DFT results

When CrB-type NiB (after r2SCAN structural relaxation, unit cell with a < c < b) is calculated with LAK + Boltzmann transport with a constant mean free path (remark: not checked against measurements), the transverse orbital magnetoresistance Δρ/ρ at Bλ = 100 T nm (averaged over three axes) is 0.72 %, the transverse orbital magnetoresistance Δρ/ρ at Bλ = 1000 T nm (averaged over three axes) is 20 %, the longitudinal orbital magnetoresistance Δρ/ρ at Bℓ = 100 T nm, averaged over three axes is 0.65 % and the longitudinal orbital magnetoresistance Δρ/ρ at Bℓ = 1000 T nm, averaged over three axes is 13 %. We ran LAK + Boltzmann transport with a constant mean free path on hexagonal Ba5Al5Sn (P-6m2, hexagonal) (r²SCAN geometry) (remark: not checked against measurements) and found that its transverse orbital magnetoresistance Δρ/ρ at Bλ = 100 T nm (averaged over three axes) is 0.96 %, its transverse orbital magnetoresistance Δρ/ρ at Bλ = 1000 T nm (averaged over three axes) is 27 %, its longitudinal orbital magnetoresistance Δρ/ρ at Bℓ = 100 T nm, averaged over three axes is 0.19 % and its longitudinal orbital magnetoresistance Δρ/ρ at Bℓ = 1000 T nm, averaged over three axes is 2.9 %. When orthorhombic HfGa (Pbcm, orthorhombic) (structure relaxed with r2SCAN, axes chosen so that a > b > c) is calculated with HSE06 + Boltzmann transport with a constant mean free path (remark: not checked against measurements), the transverse orbital magnetoresistance Δρ/ρ at Bλ = 100 T nm (averaged over three axes) is 2.8 %, the transverse orbital magnetoresistance Δρ/ρ at Bλ = 1000 T nm (averaged over three axes) is 73 %, the longitudinal orbital magnetoresistance Δρ/ρ at Bℓ = 100 T nm, averaged over three axes is 1.4 % and the longitudinal orbital magnetoresistance Δρ/ρ at Bℓ = 1000 T nm, averaged over three axes is 24 %. We ran r2SCAN + Boltzmann transport with a constant mean free path on orthorhombic MgNiGe (Pnma, orthorhombic) (at the r2SCAN equilibrium geometry, lattice constants ordered b < a < c) (remark: not checked against measurements) and found that its transverse orbital magnetoresistance Δρ/ρ at Bλ = 100 T nm (averaged over three axes) is 1.8 %, its transverse orbital magnetoresistance Δρ/ρ at Bλ = 1000 T nm (averaged over three axes) is 41 %, its longitudinal orbital magnetoresistance Δρ/ρ at Bℓ = 100 T nm, averaged over three axes is 0.97 % and its longitudinal orbital magnetoresistance Δρ/ρ at Bℓ = 1000 T nm, averaged over three axes is 17 %. We ran r2SCAN + Boltzmann transport with a constant mean free path on tetragonal LaOsSi3 (I4mm, tetragonal) (r²SCAN geometry) (remark: not checked against measurements) and found that its transverse orbital magnetoresistance Δρ/ρ at Bλ = 100 T nm (averaged over three axes) is 0.60 %, its transverse orbital magnetoresistance Δρ/ρ at Bλ = 1000 T nm (averaged over three axes) is 24 %, its longitudinal orbital magnetoresistance Δρ/ρ at Bℓ = 100 T nm, averaged over three axes is 0.19 % and its longitudinal orbital magnetoresistance Δρ/ρ at Bℓ = 1000 T nm, averaged over three axes is 6.2 %. When tetragonal Ta2Co (I4/mcm, tetragonal) (r²SCAN geometry) is calculated with PBEsol + Boltzmann transport with a constant mean free path (remark: not checked against measurements), the transverse orbital magnetoresistance Δρ/ρ at Bλ = 100 T nm (averaged over three axes) is 1.9 %, the transverse orbital magnetoresistance Δρ/ρ at Bλ = 1000 T nm (averaged over three axes) is 47 %, the longitudinal orbital magnetoresistance Δρ/ρ at Bℓ = 100 T nm, averaged over three axes is 1.1 % and the longitudinal orbital magnetoresistance Δρ/ρ at Bℓ = 1000 T nm, averaged over three axes is 25 %. We ran PBEsol + Boltzmann transport with a constant mean free path on cubic Li2AgSn (Fm-3m, cubic) (r²SCAN geometry) (remark: not checked against measurements; the lattice has imaginary phonons at 295 K in one or more functionals) and found that its transverse orbital magnetoresistance Δρ/ρ at Bλ = 100 T nm (averaged over three axes) is 0.59 %, its transverse orbital magnetoresistance Δρ/ρ at Bλ = 1000 T nm (averaged over three axes) is 28 %, its longitudinal orbital magnetoresistance Δρ/ρ at Bℓ = 100 T nm, averaged over three axes is 0.29 % and its longitudinal orbital magnetoresistance Δρ/ρ at Bℓ = 1000 T nm, averaged over three axes is 12 %. We ran PBEsol + Boltzmann transport with a constant mean free path on LuCoGa5 (P4/mmm) (r2SCAN structure) (remark: not checked against measurements) and found that its transverse orbital magnetoresistance Δρ/ρ at Bλ = 100 T nm (averaged over three axes) is 1.6 %, its transverse orbital magnetoresistance Δρ/ρ at Bλ = 1000 T nm (averaged over three axes) is 41 %, its longitudinal orbital magnetoresistance Δρ/ρ at Bℓ = 100 T nm, averaged over three axes is 0.41 % and its longitudinal orbital magnetoresistance Δρ/ρ at Bℓ = 1000 T nm, averaged over three axes is 9.1 %. We ran LAK + Boltzmann transport with a constant mean free path on Nb4CoSi (P4/mcc) (r2SCAN structure) (remark: not checked against measurements) and found that its transverse orbital magnetoresistance Δρ/ρ at Bλ = 100 T nm (averaged over three axes) is 2.9 %, its transverse orbital magnetoresistance Δρ/ρ at Bλ = 1000 T nm (averaged over three axes) is 68 %, its longitudinal orbital magnetoresistance Δρ/ρ at Bℓ = 100 T nm, averaged over three axes is 1.4 % and its longitudinal orbital magnetoresistance Δρ/ρ at Bℓ = 1000 T nm, averaged over three axes is 25 %. When cubic LiRhIn2 (Fm-3m, cubic) (r²SCAN geometry) is calculated with r2SCAN + Boltzmann transport with a constant mean free path (remark: not checked against measurements), the transverse orbital magnetoresistance Δρ/ρ at Bλ = 100 T nm (averaged over three axes) is 0.49 %, the transverse orbital magnetoresistance Δρ/ρ at Bλ = 1000 T nm (averaged over three axes) is 16 %, the longitudinal orbital magnetoresistance Δρ/ρ at Bℓ = 100 T nm, averaged over three axes is 0.27 % and the longitudinal orbital magnetoresistance Δρ/ρ at Bℓ = 1000 T nm, averaged over three axes is 10 %. When hexagonal Re2C (P63/mmc, hexagonal) (r²SCAN geometry) is calculated with PBEsol + Boltzmann transport with a constant mean free path (remark: not checked against measurements), the transverse orbital magnetoresistance Δρ/ρ at Bλ = 100 T nm (averaged over three axes) is 0.12 %, the transverse orbital magnetoresistance Δρ/ρ at Bλ = 1000 T nm (averaged over three axes) is 7.6 %, the longitudinal orbital magnetoresistance Δρ/ρ at Bℓ = 100 T nm, averaged over three axes is 0.039 % and the longitudinal orbital magnetoresistance Δρ/ρ at Bℓ = 1000 T nm, averaged over three axes is 2.5 %. We ran HSE06 + Boltzmann transport with a constant mean free path on Hf3Ni4Ge4 (Immm) (r2SCAN structure, axes a < b < c) (remark: not checked against measurements) and found that its transverse orbital magnetoresistance Δρ/ρ at Bλ = 100 T nm (averaged over three axes) is 1.8 %, its transverse orbital magnetoresistance Δρ/ρ at Bλ = 1000 T nm (averaged over three axes) is 61 %, its longitudinal orbital magnetoresistance Δρ/ρ at Bℓ = 100 T nm, averaged over three axes is 0.54 % and its longitudinal orbital magnetoresistance Δρ/ρ at Bℓ = 1000 T nm, averaged over three axes is 11 %.